Relaxed structures from a DFT study of Co on Al's site at the threading mixed (a+c) dislocation in AlN (P63mc)

They can include metastable forms and reference structures, such as a clean host or a free molecule. Learned potentials proposed many of the starting structures, and made any amorphous part.

The defect in the dipole's cell (Al335CoN336, net moment 4 μB), relaxed in r2SCAN:
672
Lattice="18.421 -18.8895 1.8583 18.7425 18.8895 -2.6399 0 0 9.9566" pbc="T T T"
N 22.891 11.659 -1.553
N 16.701 11.746 -1.477
Al 27.486 7.236 -1.412
N 19.83 11.757 -1.429
N 15.29 14.51 -1.374
Al 25.937 9.856 -1.275
N 18.452 14.431 -1.254
N 21.552 14.388 -1.286
Al 24.431 7.209 -1.086
Al 13.496 9.946 -1.146
Al 26.067 4.58 -1.046
Al 15.113 7.204 -0.999
Al 22.873 9.875 -1.008
Al 24.46 12.522 -1.026
N 20.376 17.102 -0.983
N 17.29 17.16 -0.978
Al 18.258 7.201 -0.882
Al 21.367 7.189 -0.911
Al 16.648 9.924 -0.945
Co 19.782 9.901 -0.91
Al 15.133 12.661 -0.94
Al 27.891 2.032 -0.767
Al 16.834 4.508 -0.796
Al 19.959 4.512 -0.769
Al 23.038 4.515 -0.842
Al 18.282 12.613 -0.794
Al 21.415 12.584 -0.821
Al 34.483 0.984 -0.653
Al 31.401 1.25 -0.677
Al 24.849 1.849 -0.669
Al 18.684 1.815 -0.574
Al 21.772 1.815 -0.597
Al 16.939 15.342 -0.611
Al 20.058 15.288 -0.584
Al 29.573 -0.485 -0.516
Al 23.593 -0.881 -0.372
Al 26.664 -0.802 -0.376
N 31.871 4.677 -0.307
Al 18.891 18.012 -0.283
Al 25.462 -3.563 -0.094
Al 9.438 0.45 -0.072
Al 33.413 3.706 -0.098
N 30.388 -4.281 -0.009
N 7.096 4.415 -0.013
Al 28.651 -3.455 0.128
Al 6.547 0.776 0.052
Al 3.488 0.866 0.058
Al 27.194 -6.242 0.199
Al 13.18 -3.685 0.235
N 28.98 4.643 0.326
N 8.838 7.103 0.309
Al 5.429 3.537 0.388
N 10.376 4.271 0.484
N 27.438 7.251 0.468
N 10.409 9.922 0.468
Al 30.358 -6.123 0.556
N 8.715 -4.668 0.629
Al 8.62 3.433 0.604
N 25.896 9.882 0.61
Al 11.768 -6.376 0.707
Al 30.551 3.873 0.725
Al 7.198 6.209 0.705
N 11.967 7.119 0.659
N 7.17 -7.276 0.786
N 26.053 4.559 0.835
N 24.412 7.211 0.801
N 13.52 9.949 0.771
N 32.626 -1.583 0.897
Al 29.017 6.401 0.884
N 15.127 7.194 0.914
N 22.848 9.891 0.883
N 24.409 12.561 0.861
Al 10.256 -9.022 0.973
Al 10.271 -3.881 0.996
N 13.68 4.41 0.967
Al 10.365 6.125 1.048
N 18.268 7.21 1.02
N 21.363 7.202 0.983
Al 27.471 9.007 1.037
N 16.659 9.929 0.961
N 15.153 12.676 0.97
Al 32.22 -3.407 1.092
N 27.939 1.955 1.117
N 16.856 4.492 1.112
N 19.976 4.503 1.131
N 23.046 4.505 1.051
N 19.773 9.923 1.054
N 18.278 12.63 1.105
N 21.372 12.605 1.071
Al 8.743 -6.417 1.198
N 5.815 -4.575 1.161
N 31.423 1.388 1.219
N 24.875 1.822 1.231
Al 11.938 8.975 1.203
N 34.492 1.036 1.253
N 12.503 1.609 1.332
N 15.609 1.759 1.318
N 18.706 1.797 1.328
N 21.795 1.799 1.304
Al 25.981 6.347 1.306
N 20.009 15.322 1.318
N 16.901 15.364 1.294
N 29.551 -0.527 1.355
Al 27.621 3.746 1.39
Al 13.557 6.258 1.421
Al 24.407 8.985 1.364
Al 13.517 11.787 1.365
N 7.79 -1.97 1.496
N 20.531 -0.911 1.54
N 23.613 -0.902 1.528
N 26.673 -0.837 1.518
Al 12.163 3.438 1.544
Al 22.928 6.305 1.541
Al 15.073 9.024 1.46
Al 21.333 8.994 1.546
Al 22.906 11.654 1.536
N 4.718 -1.833 1.6
N 11.32 -1.333 1.634
N 14.355 -0.999 1.638
N 17.444 -0.922 1.574
Al 34.252 -0.797 1.596
Al 24.616 3.631 1.643
Al 16.713 6.313 1.598
Al 19.838 6.311 1.633
Al 18.211 9.016 1.579
Al 16.688 11.73 1.594
N 18.846 18.052 1.615
N 22.322 -14.387 1.711
N 19.205 -14.339 1.724
Al 7.379 -3.751 1.724
N 22.353 -3.62 1.745
Al 31.313 -0.508 1.747
Al 15.324 3.58 1.721
Al 19.823 11.707 1.654
Al 15.257 14.46 1.687
N 19.251 -3.617 1.762
N 25.486 -3.592 1.814
N 9.412 0.483 1.791
Al 18.453 3.611 1.778
Al 21.551 3.609 1.755
N 33.388 3.785 1.772
Al 18.432 14.4 1.819
Al 21.536 14.362 1.797
Al 18.831 -17.98 1.938
N 16.151 -14.27 1.881
N 20.934 -11.686 1.875
N 24.082 -11.734 1.935
N 22.553 -9.018 1.942
N 20.945 -6.318 1.884
N 24.072 -6.32 1.927
N 16.179 -3.637 1.868
N 6.556 0.817 1.942
Al 23.379 0.916 1.945
Al 26.479 0.997 1.884
Al 29.578 1.388 1.914
N 17.836 -11.644 1.972
N 19.433 -8.991 1.963
N 17.847 -6.31 1.966
Al 4.388 -3.641 1.976
N 28.672 -3.469 2.026
Al 14.13 0.831 2.013
N 3.506 0.896 1.956
Al 17.201 0.895 1.995
Al 20.288 0.903 1.98
Al 33.035 2.004 2.025
N 16.345 -8.98 2.132
N 25.699 -9.024 2.066
N 27.223 -6.257 2.109
N 13.155 -3.761 2.103
Al 17.273 17.123 2.097
Al 20.352 17.074 2.093
Al 20.729 -15.297 2.211
N 14.769 -11.608 2.245
N 14.781 -6.343 2.187
Al 19.024 -1.805 2.215
Al 22.11 -1.802 2.193
Al 25.202 -1.762 2.208
Al 28.296 -1.625 2.21
Al 11.173 0.521 2.178
Al 17.661 -15.259 2.29
Al 15.951 -1.827 2.287
Al 9.485 -1.489 2.332
Al 6.338 -1.019 2.276
Al 3.232 -0.924 2.329
N 5.451 3.572 2.295
Al 22.475 -12.616 2.426
N 13.269 -8.975 2.448
Al 20.822 -4.507 2.386
Al 23.944 -4.496 2.412
Al 12.901 -1.971 2.397
Al 19.375 -12.581 2.45
Al 20.987 -9.902 2.516
Al 19.41 -7.199 2.53
Al 22.513 -7.21 2.503
N 30.408 -6.129 2.479
Al 17.746 -4.508 2.458
N 8.634 3.436 2.493
N 30.415 3.708 2.495
Al 16.319 -12.536 2.639
Al 17.903 -9.879 2.62
Al 24.109 -9.928 2.562
Al 25.653 -7.192 2.611
N 11.717 -6.345 2.586
Al 27.122 -4.408 2.563
Al 8.189 1.592 2.649
N 7.226 6.227 2.614
N 11.727 -11.599 2.665
Al 16.348 -7.204 2.695
Al 14.722 -4.553 2.656
Al 5.106 1.742 2.654
Al 2.022 1.802 2.654
Al 27.249 -9.943 2.758
N 10.145 -3.664 2.767
Al 31.959 4.607 2.805
N 28.958 6.363 2.765
Al 14.842 -9.856 2.879
N 10.206 -8.997 2.854
Al 28.802 -7.115 2.873
N 27.424 8.982 2.921
Al 13.296 -12.485 3.035
Al 13.298 -7.21 3.01
N 32.166 -3.429 2.971
Al 7.099 4.376 3.049
N 10.42 6.126 2.97
N 8.688 -6.364 3.078
Al 11.704 -4.556 3.102
Al 30.428 -4.293 3.076
N 11.973 8.963 3.12
N 25.928 6.314 3.192
Al 11.789 -9.855 3.263
N 27.523 3.672 3.255
N 13.585 6.243 3.332
N 24.369 8.968 3.253
N 13.543 11.795 3.283
Al 10.262 -7.25 3.447
N 12.144 3.448 3.437
Al 29.091 4.619 3.443
N 22.889 6.279 3.435
Al 8.809 7.09 3.37
N 15.092 9.021 3.371
N 21.312 8.983 3.446
N 22.889 11.66 3.425
N 34.217 -0.761 3.487
N 24.553 3.59 3.535
N 16.709 6.298 3.503
N 19.814 6.292 3.531
N 18.213 9.011 3.485
Al 10.382 9.916 3.53
N 16.702 11.747 3.502
N 7.279 -3.666 3.59
N 31.293 -0.523 3.618
N 15.301 3.559 3.627
Al 10.423 4.298 3.57
Al 27.486 7.236 3.566
N 19.825 11.709 3.552
N 15.291 14.51 3.604
Al 8.833 -4.627 3.746
N 18.419 3.585 3.682
N 21.504 3.577 3.654
Al 11.95 7.128 3.719
Al 25.936 9.855 3.703
N 18.455 14.426 3.724
N 21.548 14.381 3.693
N 18.847 -17.946 3.84
N 23.33 0.877 3.846
N 26.431 0.951 3.787
N 29.534 1.329 3.804
Al 13.498 9.946 3.832
Al 7.217 -7.258 3.884
N 4.32 -3.598 3.868
N 14.103 0.797 3.909
N 17.166 0.861 3.895
N 20.244 0.87 3.881
N 33.022 2.052 3.905
Al 26.067 4.581 3.933
Al 24.432 7.21 3.894
Al 32.627 -1.651 3.968
Al 13.657 4.452 4.028
Al 15.111 7.205 3.98
Al 16.649 9.924 4.032
Al 22.873 9.875 3.969
Al 24.457 12.522 3.953
Al 15.135 12.661 4.039
N 20.377 17.1 3.996
N 17.291 17.158 4
N 20.746 -15.269 4.113
N 18.983 -1.838 4.114
N 22.072 -1.835 4.094
N 25.17 -1.801 4.11
N 28.258 -1.685 4.105
N 11.154 0.552 4.053
Al 23.037 4.519 4.136
Al 18.258 7.212 4.088
Al 21.366 7.2 4.059
Al 19.782 9.899 4.071
N 17.666 -15.225 4.185
N 15.91 -1.866 4.183
N 9.427 -1.384 4.235
N 6.279 -0.966 4.179
N 3.178 -0.879 4.23
Al 27.891 2.032 4.211
Al 16.836 4.513 4.182
Al 19.959 4.516 4.21
Al 18.293 12.606 4.179
Al 21.402 12.574 4.151
N 19.374 -12.56 4.347
N 22.488 -12.593 4.329
Al 5.828 -4.598 4.258
N 20.793 -4.529 4.286
N 23.928 -4.518 4.32
N 12.881 -2.025 4.276
Al 34.483 0.985 4.326
Al 31.401 1.25 4.301
Al 24.849 1.85 4.309
N 20.982 -9.893 4.416
N 19.386 -7.207 4.426
N 22.505 -7.217 4.407
N 17.704 -4.535 4.352
Al 12.504 1.674 4.402
Al 15.593 1.79 4.392
Al 18.684 1.816 4.404
Al 21.772 1.817 4.381
Al 16.942 15.338 4.367
Al 20.058 15.287 4.396
N 16.303 -12.511 4.525
N 17.882 -9.871 4.513
N 24.12 -9.923 4.47
N 25.664 -7.204 4.525
N 14.661 -4.588 4.54
N 27.122 -4.443 4.48
Al 29.573 -0.485 4.462
N 8.138 1.655 4.54
Al 17.363 -17.037 4.566
N 16.306 -7.216 4.584
Al 7.737 -2.045 4.594
Al 20.51 -0.892 4.617
Al 23.593 -0.88 4.607
Al 26.664 -0.802 4.602
N 1.978 1.844 4.554
N 5.065 1.789 4.553
N 27.277 -9.953 4.675
Al 4.688 -1.867 4.678
Al 11.29 -1.214 4.729
Al 14.342 -0.956 4.714
Al 17.428 -0.898 4.651
N 31.871 4.677 4.671
Al 18.891 18.012 4.695
Al 19.243 -14.371 4.806
Al 22.344 -14.416 4.785
N 14.804 -9.861 4.765
N 28.835 -7.133 4.791
Al 19.238 -3.599 4.84
Al 22.333 -3.601 4.818
N 13.252 -12.501 4.913
N 13.242 -7.237 4.894
Al 25.462 -3.563 4.884
Al 9.438 0.451 4.906
Al 33.412 3.706 4.88
Al 16.211 -14.309 4.973
Al 20.949 -11.698 4.953
Al 24.077 -11.746 5.004
Al 19.445 -8.989 5.044
Al 22.548 -9.015 5.016
Al 17.853 -6.296 5.049
Al 20.938 -6.304 4.961
Al 24.054 -6.304 4.999
N 11.621 -4.636 4.971
N 30.388 -4.281 4.969
Al 16.178 -3.61 4.953
Al 6.547 0.776 5.03
Al 3.488 0.867 5.036
N 7.096 4.415 4.965
Al 17.872 -11.658 5.059
N 11.742 -9.878 5.145
Al 25.679 -9.023 5.133
Al 28.651 -3.455 5.107
Al 16.373 -8.978 5.221
Al 27.195 -6.241 5.177
Al 13.18 -3.685 5.214
Al 14.825 -11.63 5.338
N 10.205 -7.28 5.327
Al 14.802 -6.323 5.281
N 28.98 4.643 5.304
N 8.839 7.103 5.288
Al 5.429 3.537 5.366
N 27.438 7.25 5.446
N 10.41 9.922 5.446
Al 13.313 -8.986 5.542
Al 30.358 -6.124 5.535
N 10.376 4.271 5.462
N 8.714 -4.669 5.607
Al 8.62 3.433 5.582
N 11.967 7.118 5.637
N 25.896 9.881 5.588
Al 11.768 -6.376 5.686
Al 30.551 3.873 5.703
Al 7.198 6.209 5.683
N 13.52 9.949 5.749
Al 11.787 -11.626 5.764
N 7.169 -7.276 5.764
N 26.053 4.559 5.813
N 24.412 7.211 5.781
N 24.409 12.561 5.84
N 32.626 -1.583 5.875
N 13.68 4.41 5.946
Al 29.017 6.401 5.862
N 15.128 7.193 5.894
N 16.659 9.929 5.937
N 22.851 9.891 5.858
N 15.153 12.676 5.949
Al 10.256 -9.022 5.952
Al 10.271 -3.881 5.975
N 23.046 4.504 6.028
Al 10.365 6.125 6.026
N 18.269 7.203 5.99
N 21.364 7.194 5.952
Al 27.471 9.007 6.015
N 19.776 9.906 5.975
N 21.37 12.597 6.047
N 5.814 -4.575 6.139
Al 32.221 -3.407 6.07
N 27.94 1.955 6.095
N 16.856 4.492 6.09
N 19.976 4.502 6.11
N 18.282 12.622 6.082
Al 8.742 -6.418 6.177
N 34.492 1.035 6.231
N 31.423 1.387 6.198
N 24.875 1.821 6.209
Al 11.939 8.975 6.181
N 29.551 -0.527 6.333
N 12.503 1.609 6.31
N 15.609 1.759 6.296
N 18.706 1.797 6.306
N 21.795 1.798 6.282
Al 25.981 6.347 6.284
Al 24.406 8.985 6.344
Al 13.517 11.787 6.343
N 20.009 15.32 6.296
N 16.904 15.36 6.271
Al 27.622 3.746 6.368
Al 13.558 6.258 6.4
Al 15.075 9.024 6.44
N 17.321 -16.995 6.463
N 7.789 -1.97 6.474
N 20.531 -0.911 6.518
N 23.613 -0.902 6.506
N 26.673 -0.837 6.496
Al 12.163 3.438 6.523
Al 22.927 6.303 6.52
Al 18.217 9.011 6.545
Al 21.332 8.987 6.509
Al 22.907 11.653 6.513
N 4.717 -1.835 6.578
N 11.32 -1.333 6.612
N 14.355 -0.999 6.616
N 17.444 -0.922 6.552
Al 34.252 -0.798 6.574
Al 24.617 3.631 6.621
Al 16.716 6.312 6.578
Al 19.839 6.309 6.611
Al 16.688 11.728 6.571
Al 19.824 11.685 6.622
N 18.846 18.051 6.593
N 22.322 -14.387 6.689
N 19.205 -14.338 6.703
Al 7.378 -3.751 6.702
N 19.251 -3.617 6.74
N 22.353 -3.62 6.723
Al 31.313 -0.508 6.726
Al 15.324 3.579 6.699
Al 21.551 3.608 6.733
Al 15.258 14.46 6.665
N 16.179 -3.637 6.847
N 25.486 -3.592 6.792
N 9.412 0.483 6.769
Al 18.453 3.61 6.756
N 33.388 3.785 6.75
Al 18.434 14.394 6.798
Al 21.535 14.357 6.775
Al 18.831 -17.979 6.916
N 16.151 -14.269 6.859
N 20.934 -11.686 6.853
N 24.082 -11.734 6.913
N 19.433 -8.991 6.941
N 22.553 -9.018 6.92
N 17.847 -6.31 6.944
N 20.945 -6.318 6.862
N 24.072 -6.32 6.905
N 6.556 0.816 6.92
N 3.506 0.896 6.935
Al 23.379 0.916 6.923
Al 26.479 0.997 6.862
Al 29.578 1.388 6.893
N 17.836 -11.644 6.95
N 25.699 -9.024 7.044
Al 4.385 -3.644 6.954
N 28.672 -3.47 7.005
Al 14.13 0.831 6.991
Al 17.201 0.894 6.973
Al 20.288 0.903 6.958
Al 33.035 2.004 7.003
N 16.345 -8.98 7.11
N 27.223 -6.257 7.087
N 13.155 -3.761 7.081
Al 17.274 17.121 7.074
Al 20.353 17.072 7.072
Al 20.729 -15.297 7.189
N 14.769 -11.608 7.223
N 14.781 -6.343 7.165
Al 19.024 -1.805 7.193
Al 22.11 -1.802 7.171
Al 25.202 -1.762 7.186
Al 28.296 -1.625 7.188
Al 11.172 0.52 7.156
Al 17.661 -15.258 7.268
Al 15.951 -1.827 7.265
Al 9.484 -1.49 7.31
Al 6.337 -1.02 7.254
Al 3.232 -0.925 7.308
N 5.451 3.572 7.273
Al 19.375 -12.581 7.429
Al 22.475 -12.616 7.405
N 13.269 -8.974 7.426
Al 17.746 -4.508 7.437
Al 20.822 -4.507 7.364
Al 23.944 -4.496 7.39
Al 12.901 -1.971 7.375
Al 20.987 -9.902 7.494
Al 24.109 -9.928 7.541
Al 19.41 -7.199 7.508
Al 22.513 -7.21 7.481
N 30.408 -6.129 7.457
Al 27.123 -4.408 7.541
N 8.634 3.436 7.472
N 30.415 3.708 7.473
Al 16.319 -12.536 7.617
N 11.726 -11.599 7.643
Al 17.903 -9.879 7.598
Al 25.653 -7.192 7.59
N 11.717 -6.345 7.565
Al 14.722 -4.553 7.634
Al 8.189 1.592 7.627
Al 5.106 1.742 7.632
Al 2.022 1.801 7.632
N 7.226 6.226 7.593
Al 27.249 -9.943 7.737
Al 16.348 -7.204 7.673
N 10.145 -3.664 7.745
N 28.958 6.363 7.743
N 10.206 -8.997 7.833
Al 31.959 4.607 7.784
Al 14.842 -9.856 7.857
Al 28.802 -7.115 7.851
N 32.166 -3.429 7.95
N 10.42 6.126 7.949
N 27.424 8.981 7.899
Al 13.296 -12.484 8.014
Al 13.298 -7.21 7.988
Al 7.099 4.376 8.028
N 8.688 -6.364 8.056
Al 11.704 -4.556 8.08
Al 30.429 -4.293 8.055
N 11.972 8.963 8.098
Al 11.789 -9.855 8.242
N 27.524 3.672 8.234
N 25.928 6.313 8.171
N 24.372 8.969 8.233
N 13.584 6.242 8.311
Al 8.809 7.09 8.348
N 13.543 11.795 8.261
Al 10.263 -7.25 8.426
N 12.143 3.448 8.415
Al 29.091 4.619 8.421
N 22.891 6.272 8.415
N 21.346 8.947 8.394
N 15.088 9.021 8.351
N 18.177 8.973 8.438
N 34.218 -0.763 8.465
N 24.554 3.588 8.513
Al 10.422 4.298 8.548
N 16.707 6.29 8.483
N 19.815 6.287 8.512
Al 10.382 9.916 8.508
N 7.279 -3.667 8.568
N 31.293 -0.524 8.596
N 15.3 3.556 8.606
N 21.504 3.575 8.632
Al 8.833 -4.627 8.724
N 18.418 3.582 8.66
Al 11.95 7.128 8.697
N 18.847 -17.947 8.818
N 4.318 -3.6 8.845
N 23.33 0.876 8.825
N 26.431 0.95 8.765
N 29.534 1.329 8.782
Al 7.217 -7.259 8.861
Al 32.628 -1.651 8.946
N 14.102 0.795 8.887
N 17.165 0.86 8.873
N 20.244 0.869 8.86
N 33.023 2.052 8.883
N 11.153 0.552 9.032
Al 13.657 4.452 9.006
N 20.746 -15.269 9.092
N 18.983 -1.839 9.093
N 22.072 -1.835 9.073
N 25.17 -1.802 9.088
N 28.258 -1.685 9.084
N 17.666 -15.226 9.163
Al 5.828 -4.598 9.236
N 15.91 -1.866 9.161
N 9.427 -1.384 9.213
N 6.279 -0.966 9.157
N 3.178 -0.88 9.208
N 19.374 -12.56 9.325
N 22.488 -12.593 9.307
N 17.704 -4.535 9.331
N 20.793 -4.53 9.264
N 23.928 -4.518 9.298
N 12.881 -2.026 9.254
N 20.982 -9.893 9.394
N 24.12 -9.923 9.449
N 19.386 -7.208 9.405
N 22.505 -7.217 9.385
Al 12.504 1.674 9.38
Al 15.592 1.788 9.37
Al 17.363 -17.037 9.544
N 16.303 -12.511 9.504
N 17.882 -9.871 9.491
N 25.664 -7.204 9.503
N 14.661 -4.589 9.518
N 27.122 -4.443 9.458
N 8.138 1.655 9.518
N 1.978 1.843 9.532
N 5.064 1.788 9.531
N 16.306 -7.216 9.562
Al 7.737 -2.045 9.572
Al 17.428 -0.898 9.63
Al 20.51 -0.893 9.595
N 27.277 -9.953 9.653
N 14.804 -9.861 9.743
Al 4.687 -1.868 9.655
Al 11.29 -1.214 9.707
Al 14.341 -0.957 9.692
Al 19.243 -14.372 9.785
Al 22.344 -14.416 9.763
N 28.835 -7.133 9.77
Al 19.238 -3.599 9.818
Al 22.333 -3.601 9.797
N 13.252 -12.501 9.892
Al 20.949 -11.698 9.931
N 13.242 -7.237 9.873
Al 20.938 -6.305 9.94
N 11.621 -4.636 9.949
Al 16.178 -3.611 9.932
Al 16.211 -14.309 9.952
Al 17.872 -11.658 10.037
Al 24.077 -11.746 9.982
Al 19.445 -8.989 10.022
Al 22.548 -9.015 9.994
Al 17.853 -6.297 10.028
Al 24.054 -6.304 9.978
N 11.742 -9.878 10.123
Al 25.679 -9.024 10.111
Al 16.373 -8.978 10.199
Al 14.825 -11.63 10.317
N 10.205 -7.28 10.305
Al 14.802 -6.323 10.259
Al 13.313 -8.986 10.52
Al 11.787 -11.626 10.742
N 17.321 -16.995 11.442
